Simulation summary

Within r2SCAN+rVV10, Au single atom on suspended monolayer h-BN with a single V_B defect (where it lands, in a periodic sheet of 71 atoms) is found to have a highest occupied molecular orbital (HOMO) energy with respect to the vacuum on the atom's side of the sheet of -5.37 eV and an absolute LUMO level on the vacuum scale, atom side of -3.89 eV.
Within r2SCAN+rVV10, Pd single atom + V_Se(top) + V_Se(bottom), nearest pair, in free-standing 1T-HfSe₂ monolayer (where it lands, in a periodic sheet of 46 atoms) is found to have a highest occupied molecular orbital (HOMO) energy with respect to the vacuum on the atom's side of the sheet of -4.86 eV and an absolute LUMO level on the vacuum scale, atom side of -4.74 eV.
Within r2SCAN+rVV10, Bi adatom on a free-standing 1H-MoS₂ monolayer with a nearest-neighbour S divacancy in the top layer (where it lands from above, in a periodic sheet of 79 atoms) is found to have a highest occupied molecular orbital (HOMO) energy with respect to the vacuum on the atom's side of the sheet of -5.79 eV and an absolute LUMO level on the vacuum scale, atom side of -5.40 eV.
one Re atom on free-standing monolayer h-BN with a single B vacancy whose 3 rim atoms are replaced by O (where it lands, in a periodic sheet of 71 atoms) was studied in r2SCAN+rVV10, where its highest occupied molecular orbital (HOMO) energy with respect to the vacuum on the atom's side of the sheet equals -4.25 eV and its absolute LUMO level on the vacuum scale, atom side equals -2.54 eV.
Within HSE06+rVV10 on r2SCAN+rVV10 geometries, one Ir atom on free-standing pristine monolayer 1H-WSe2 (where it lands, in a periodic sheet of 81 atoms) is found to have a highest occupied molecular orbital (HOMO) energy with respect to the vacuum on the atom's side of the sheet of -5.18 eV and an absolute LUMO level on the vacuum scale, atom side of -4.19 eV.
Within r2SCAN+rVV10, one ruthenium atom on an unsupported 1T-phase HfS₂ monolayer with one sulfur vacancy on the upper side (where it lands from above, in a periodic sheet of 47 atoms) is found to have a highest occupied molecular orbital (HOMO) energy with respect to the vacuum on the atom's side of the sheet of -5.85 eV and an absolute LUMO level on the vacuum scale, atom side of -4.91 eV.
Within HSE06+rVV10 on r2SCAN+rVV10 geometries, lone chromium adatom on suspended monolayer 1H-MoSe₂ with one Mo vacancy and its entire first Se coordination shell of six atoms also vacant (where it lands, in a periodic sheet of 74 atoms) is found to have a highest occupied molecular orbital (HOMO) energy with respect to the vacuum on the atom's side of the sheet of -5.69 eV and an absolute LUMO level on the vacuum scale, atom side of -5.16 eV.
one Ti atom on free-standing monolayer 1H-MoS2 with one Mo vacancy (where it lands, in a periodic sheet of 80 atoms) was studied in HSE06+rVV10 on r2SCAN+rVV10 geometries, where its highest occupied molecular orbital (HOMO) energy with respect to the vacuum on the atom's side of the sheet equals -6.31 eV and its absolute LUMO level on the vacuum scale, atom side equals -5.63 eV.
one Li atom on free-standing pristine monolayer 1H-MoS2, at 4% biaxial tension (where it lands, in a periodic sheet of 81 atoms) was studied in r2SCAN+rVV10 (remark: the spin state depends on the k-mesh), where its highest occupied molecular orbital (HOMO) energy with respect to the vacuum on the atom's side of the sheet equals -4.68 eV and its absolute LUMO level on the vacuum scale, atom side equals -4.57 eV.
lone copper adatom on suspended monolayer 1H-MoSe₂ with one Mo vacancy and its entire first Se coordination shell of six atoms also vacant (where it lands, in a periodic sheet of 74 atoms) was studied in r2SCAN+rVV10 (remark: the spin state depends on the k-mesh), where its highest occupied molecular orbital (HOMO) energy with respect to the vacuum on the atom's side of the sheet equals -5.45 eV and its absolute LUMO level on the vacuum scale, atom side equals -5.20 eV.
Within r2SCAN+rVV10, one Cu adatom on free-standing monolayer 1H-MoS₂ with a 21.8° pentagon-heptagon tilt boundary containing S-S bonds (where it lands, in a periodic sheet of 120 atoms) (remark: the cell has a second, opposite boundary) is found to have a highest occupied molecular orbital (HOMO) energy with respect to the vacuum on the atom's side of the sheet of -5.50 eV and an absolute LUMO level on the vacuum scale, atom side of -5.44 eV.
one yttrium atom on an unsupported 1T-phase PtSe₂ monolayer with one selenium vacancy on the upper side (where it lands from above, in a periodic sheet of 47 atoms) was studied in r2SCAN+rVV10, where its highest occupied molecular orbital (HOMO) energy with respect to the vacuum on the atom's side of the sheet equals -5.12 eV and its absolute LUMO level on the vacuum scale, atom side equals -5.02 eV.
one Mg atom on free-standing monolayer 1T-HfS2 with one S vacancy in the upper face (where it lands from above, in a periodic sheet of 47 atoms) was studied in HSE06+rVV10 on r2SCAN+rVV10 geometries (remark: the spin state depends on the k-mesh), where its highest occupied molecular orbital (HOMO) energy with respect to the vacuum on the atom's side of the sheet equals -4.72 eV and its absolute LUMO level on the vacuum scale, atom side equals -4.45 eV.
Within HSE06+rVV10 on r2SCAN+rVV10 geometries, one Fe atom on free-standing monolayer 1H-MoS2 with a 21.8° tilt boundary of pentagons and heptagons, with S-S bonds (where it lands, in a periodic sheet of 120 atoms) (remark: the cell has a second, opposite boundary) is found to have a highest occupied molecular orbital (HOMO) energy with respect to the vacuum on the atom's side of the sheet of -5.79 eV and an absolute LUMO level on the vacuum scale, atom side of -5.41 eV.
one Ir atom on free-standing pristine monolayer h-BN, at 6% biaxial tension (where it lands, in a periodic sheet of 72 atoms) was studied in HSE06+rVV10 on r2SCAN+rVV10 geometries, where its highest occupied molecular orbital (HOMO) energy with respect to the vacuum on the atom's side of the sheet equals -5.72 eV and its absolute LUMO level on the vacuum scale, atom side equals -3.41 eV.
Within r2SCAN+rVV10, one Ag atom on free-standing monolayer 1H-MoSe2 with one Se vacancy in the upper face (where it lands from above, in a periodic sheet of 80 atoms) is found to have a highest occupied molecular orbital (HOMO) energy with respect to the vacuum on the atom's side of the sheet of -4.76 eV and an absolute LUMO level on the vacuum scale, atom side of -4.37 eV.
Within r2SCAN+rVV10, one lithium atom on free-standing monolayer 1H-WS₂ with one tungsten vacancy (where it lands, in a periodic sheet of 80 atoms) is found to have a highest occupied molecular orbital (HOMO) energy with respect to the vacuum on the atom's side of the sheet of -5.23 eV and an absolute LUMO level on the vacuum scale, atom side of -4.91 eV.
lone ruthenium adatom on suspended monolayer 1H-MoSe₂ with one oxygen dopant replacing an Se atom of the upper face (where it lands from above, in a periodic sheet of 81 atoms) was studied in r2SCAN+rVV10, where its highest occupied molecular orbital (HOMO) energy with respect to the vacuum on the atom's side of the sheet equals -4.86 eV and its absolute LUMO level on the vacuum scale, atom side equals -4.07 eV.
Mo adatom on free-standing 1H-WS₂ monolayer with a WS_3 vacancy cut from the upper face, one W removed with three of its S neighbours (where it lands from above, in a periodic sheet of 77 atoms) was studied in r2SCAN+rVV10, where its highest occupied molecular orbital (HOMO) energy with respect to the vacuum on the atom's side of the sheet equals -5.55 eV and its absolute LUMO level on the vacuum scale, atom side equals -4.92 eV.
Within HSE06+rVV10 on r2SCAN+rVV10 geometries, one bismuth atom on free-standing monolayer 1H-MoSe₂ with one molybdenum vacancy (where it lands, in a periodic sheet of 80 atoms) is found to have a highest occupied molecular orbital (HOMO) energy with respect to the vacuum on the atom's side of the sheet of -5.17 eV and an absolute LUMO level on the vacuum scale, atom side of -4.33 eV.
one Ru adatom on free-standing monolayer h-BN with a Stone-Wales defect (where it lands from above, in a periodic sheet of 72 atoms) was studied in r2SCAN+rVV10 (remark: the atom heals the defect), where its highest occupied molecular orbital (HOMO) energy with respect to the vacuum on the atom's side of the sheet equals -4.10 eV and its absolute LUMO level on the vacuum scale, atom side equals -2.73 eV.
Within r2SCAN+rVV10, free-standing pristine hexagonal bilayer SiO2 is found to have an E_HOMO − E_vac of -8.43 eV and a LUMO energy relative to the vacuum level of -2.34 eV.
Within HSE06+rVV10 on r2SCAN+rVV10 geometries, one ruthenium atom on free-standing monolayer 1H-WSe₂ with one tungsten vacancy (where it lands from above, in a periodic sheet of 80 atoms) is found to have a highest occupied molecular orbital (HOMO) energy with respect to the vacuum on the atom's side of the sheet of -5.12 eV and an absolute LUMO level on the vacuum scale, atom side of -4.43 eV.
Within r2SCAN+rVV10, single Ti atom on suspended single-layer GaSe with one V_Se in the top face (where it lands from above, in a periodic sheet of 63 atoms) is found to have a highest occupied molecular orbital (HOMO) energy with respect to the vacuum on the atom's side of the sheet of -5.04 eV and an absolute LUMO level on the vacuum scale, atom side of -4.00 eV.
Within HSE06+rVV10 on r2SCAN+rVV10 geometries, one cobalt atom on an unsupported 1T-phase SnS₂ monolayer with one sulfur vacancy on the upper side (where it lands from above, in a periodic sheet of 47 atoms) is found to have a highest occupied molecular orbital (HOMO) energy with respect to the vacuum on the atom's side of the sheet of -6.36 eV and an absolute LUMO level on the vacuum scale, atom side of -5.01 eV.
free-standing monolayer h-BN with a four-atom hole (one N and its three neighbours) whose 6 rim atoms each carry one H, plus one adsorbed Li atom (where it lands, in a periodic sheet of 74 atoms) was studied in r2SCAN+rVV10, where its highest occupied molecular orbital (HOMO) energy with respect to the vacuum on the atom's side of the sheet equals -3.01 eV and its absolute LUMO level on the vacuum scale, atom side equals -1.83 eV.
single K adatom on freestanding single-layer h-BN with an N-centred tetravacancy (central N and its three neighbours removed) (where it lands, in a periodic sheet of 68 atoms) was studied in r2SCAN+rVV10, where its highest occupied molecular orbital (HOMO) energy with respect to the vacuum on the atom's side of the sheet equals -5.40 eV and its absolute LUMO level on the vacuum scale, atom side equals -4.68 eV.
Within HSE06+rVV10 on r2SCAN+rVV10 geometries, one Ni atom on free-standing pristine monolayer h-BN, at 2% biaxial tension (where it lands, in a periodic sheet of 72 atoms) is found to have a highest occupied molecular orbital (HOMO) energy with respect to the vacuum on the atom's side of the sheet of -4.56 eV and an absolute LUMO level on the vacuum scale, atom side of -2.26 eV.
Nb single atom on pristine GaSe monolayer, free-standing (where it lands, in a periodic sheet of 64 atoms) was studied in HSE06+rVV10 on r2SCAN+rVV10 geometries, where its highest occupied molecular orbital (HOMO) energy with respect to the vacuum on the atom's side of the sheet equals -4.00 eV and its absolute LUMO level on the vacuum scale, atom side equals -3.21 eV.
Within HSE06+rVV10 on r2SCAN+rVV10 geometries, single Cu atom on suspended single-layer GaSe with one V_Se in the top face (where it lands from above, in a periodic sheet of 63 atoms) is found to have a highest occupied molecular orbital (HOMO) energy with respect to the vacuum on the atom's side of the sheet of -4.97 eV and an absolute LUMO level on the vacuum scale, atom side of -4.03 eV.
Sn adatom on a free-standing 1H-WSe₂ monolayer with a nearest-neighbour Se divacancy in the top layer (where it lands from above, in a periodic sheet of 79 atoms) was studied in r2SCAN+rVV10, where its highest occupied molecular orbital (HOMO) energy with respect to the vacuum on the atom's side of the sheet equals -5.06 eV and its absolute LUMO level on the vacuum scale, atom side equals -4.55 eV.
Within r2SCAN+rVV10, Ti adatom on a free-standing 1H-MoSe₂ monolayer with two neighbouring V_Se2 column vacancies, top and bottom Se missing in each (where it lands, in a periodic sheet of 77 atoms) is found to have a highest occupied molecular orbital (HOMO) energy with respect to the vacuum on the atom's side of the sheet of -5.14 eV and an absolute LUMO level on the vacuum scale, atom side of -4.71 eV.